First-principles data

crystal & symmetry & method & cell volume per atom [A^3/atom] \\
\hline
Eu2Mn9Ru3As7 & P-6 & PBE+U & 15.0 \\